Simulation summary

Calculations on Sc2Ti2Ir3 (space group R-3m) with vdW-DF yield a density of states within about 0.2 eV of the Fermi level of 0.469 states/eV per atom.

Calculations on Cu6Ni (space group C2/m) (-0.75% uniaxial strain parallel to [010]) with DFT-HSE06 yield a density of states within about 0.2 eV of the Fermi level of 0.286 states/eV per atom, an energy relative to the unstrained cell of 0.208 meV/atom and a uniaxial stress, positive in tension of -0.766 GPa.

With rev-vdW-DF2, we obtain for Sc2Zr2Se3S3 (space group Pm) (remark: doubtful) a density of states within about 0.2 eV of the Fermi level of 0.282 states/eV per atom.

With DFT-PBEsol, we obtain for Ga2LaPt2 (space group P4/nmm) a density of states within about 0.2 eV of the Fermi level of 0.693 states/eV per atom.

With DFT-PBEsol, we obtain for MgTiZnGa (space group Pmmm) a density of states within about 0.2 eV of the Fermi level of 0.457 states/eV per atom, a mean Fermi velocity of 4.333 10⁵ m/s, a shear modulus (Hill average) of 61.84 GPa, a Young's modulus (Hill average) of 152.1 GPa, a Poisson's ratio (Hill average) of 0.230 and a longitudinal speed of sound in a polycrystal of 5.681 km/s.

Calculations on Mn2Ni2PdPt (space group P4/mmm) with DFT-PBEsol yield a density of states within about 0.2 eV of the Fermi level of 1.040 states/eV per atom, a spin polarisation near the Fermi level of -20.19 %, a largest spin moment on one atom of 3.567 μB and an orbital moment of the most magnetic element of 0.007 μB.

Calculations on C2GaSTi4 (space group P-6m2) with LDA+U yield a density of states within about 0.2 eV of the Fermi level of 0.291 states/eV per atom.

Calculations on Cu3Sb (space group P63/mmc) with optB88-vdW yield a density of states within about 0.2 eV of the Fermi level of 0.248 states/eV per atom.

With AM05, we obtain for Ni3ScSi2 (space group P6/mmm) (same cell size and shape as YNi3Si2) a density of states within about 0.2 eV of the Fermi level of 0.757 states/eV per atom and a largest spin moment on one atom of 0.000 μB.

Calculations on Fe3Ni4Pt (space group Pmmm) (-1% uniaxial strain parallel to [100]) with DFT-PBEsol yield a density of states within about 0.2 eV of the Fermi level of 0.868 states/eV per atom, a spin polarisation near the Fermi level of -56.17 %, a largest spin moment on one atom of 2.820 μB, an energy relative to the unstrained cell of 1.249 meV/atom and a uniaxial stress, positive in tension of -3.245 GPa.

Calculations on Al5Ir2Ta (space group I4/mmm) (same cell size and shape as TaCo2Al5) with MS-PBEl yield a density of states within about 0.2 eV of the Fermi level of 0.139 states/eV per atom.

Calculations on Bi3NiPt (space group P21/m) (+1.5% uniaxial strain parallel to [001]) with DFT-HSE06 yield a density of states within about 0.2 eV of the Fermi level of 0.401 states/eV per atom, an energy relative to the unstrained cell of 0.409 meV/atom and a uniaxial stress, positive in tension of 0.635 GPa.

Calculations on CdCoOS (space group P4/nmm) with DFT-HSE06 yield a density of states within about 0.2 eV of the Fermi level of 0.107 states/eV per atom, a spin polarisation near the Fermi level of 39.38 % and a largest spin moment on one atom of 2.601 μB.

With r2SCAN+rVV10, we obtain for Ni5SnP (space group P4/mmm) a density of states within about 0.2 eV of the Fermi level of 0.564 states/eV per atom.

Calculations on TaZn3 (space group I4/mmm) with HSEsol yield a density of states within about 0.2 eV of the Fermi level of 0.499 states/eV per atom.

With DFT-r2SCAN, we obtain for AlV3 (space group P63/mmc) (remark: doubtful: the average over energy may be far from the value at the Fermi level itself, and can even change the other way) a density of states within about 0.2 eV of the Fermi level of 1.332 states/eV per atom.

Calculations on IrLi2Mg (space group I4/mmm) with DFT-r2SCAN (remark: doubtful: the k-mesh, or the interpolation on it, may be too coarse) yield a density of states within about 0.2 eV of the Fermi level of 0.467 states/eV per atom and a mean Fermi velocity of 4.593 10⁵ m/s.

With DFT-HSE06, we obtain for Ag2AuPdSn6 (space group P2) a density of states within about 0.2 eV of the Fermi level of 0.327 states/eV per atom.

Calculations on BMn (space group Cmcm) (under biaxial strain of +1.6% in the (010) plane, other dimensions fixed) with DFT-HSE06 yield a density of states within about 0.2 eV of the Fermi level of 0.259 states/eV per atom, a spin polarisation near the Fermi level of -6.25 % and a largest spin moment on one atom of 2.730 μB.

With v2-sregTM, we obtain for CoCu2Ni2 (space group P-3m1) a density of states within about 0.2 eV of the Fermi level of 0.867 states/eV per atom, a spin polarisation near the Fermi level of -62.04 % and a largest spin moment on one atom of 1.762 μB.

With vdW-DF2, we obtain for Co2Pt2Rh3 (space group C2/m) a density of states within about 0.2 eV of the Fermi level of 1.311 states/eV per atom, a spin polarisation near the Fermi level of -13.14 % and a largest spin moment on one atom of 1.877 μB.

With DFT-HSE06, we obtain for Cu2Pt3 (space group R-3m) (external pressure of 10 GPa) a density of states within about 0.2 eV of the Fermi level of 0.467 states/eV per atom.

With DFT-r2SCAN, we obtain for Zr6WPd (space group I4/mmm) a density of states within about 0.2 eV of the Fermi level of 1.123 states/eV per atom, a shear modulus (Hill average) of 41.63 GPa, a Young's modulus (Hill average) of 111.3 GPa, an elastic constant C11 of 170.2 GPa, an elastic constant C12 of 92.75 GPa and an elastic constant C13 of 89.88 GPa.

With SOGGA11, we obtain for Lu2PBi (space group P4/nmm) a density of states within about 0.2 eV of the Fermi level of 0.141 states/eV per atom.

With vdW-DF-cx, we obtain for Ni3Ti5 (space group P4/mmm) a density of states within about 0.2 eV of the Fermi level of 1.070 states/eV per atom.

With r2SCAN+rVV10, we obtain for Al2CuNi2Pt (space group Amm2) (-1.6% uniaxial strain parallel to [001]) a density of states within about 0.2 eV of the Fermi level of 0.401 states/eV per atom, an energy relative to the unstrained cell of 1.295 meV/atom and a uniaxial stress, positive in tension of -2.132 GPa.

Calculations on Mo4IrRhCu2 (space group P4/mmm) with DFT (LDA) yield a density of states within about 0.2 eV of the Fermi level of 1.149 states/eV per atom.

With DFT-PBEsol, we obtain for L10 AuCu (space group P4/mmm) ((100) biaxial strain, ε = -3%) a density of states within about 0.2 eV of the Fermi level of 0.268 states/eV per atom, a mean Fermi velocity of 11.59 10⁵ m/s and a mean in-plane stress, positive in tension of -2.122 GPa.

Calculations on AgCu2I4 (space group P-42m) ((110) biaxial strain, ε = +2%) with GFN1-xTB (tight binding) yield a density of states within about 0.2 eV of the Fermi level of 1.266 states/eV per atom, an energy relative to the unstrained cell of 3.440 meV/atom and a mean in-plane stress, positive in tension of 0.743 GPa.

Calculations on PrRbSe2 (space group R-3m) with PBEsol+SOC yield a density of states within about 0.2 eV of the Fermi level of 2.123 states/eV per atom, a largest spin moment on one atom of 1.892 μB and a largest orbital moment on one atom, in size of 1.867 μB.

Calculations on CdBiSeS (space group R3m) with DFT (LDA) yield a density of states within about 0.2 eV of the Fermi level of 0.554 states/eV per atom.

Calculations on Co2Pt5Ni3 (space group C2/m) (-0.8% biaxial strain in the (001) plane) with r2SCAN-L yield a density of states within about 0.2 eV of the Fermi level of 1.058 states/eV per atom, a spin polarisation near the Fermi level of -58.51 % and a largest spin moment on one atom of 1.948 μB.